Calculated properties

According to r²SCAN+rVV10, butanethiol adsorbed on bare Rh(111) (0.99 nm² cell) (remark: r2SCAN+rVV10's magnetism here may be an artefact) has a shortest distance from the molecule's S to the surface's Rh of 2.24 Å and a net Bader charge of the adsorbed molecule of 0.11 e.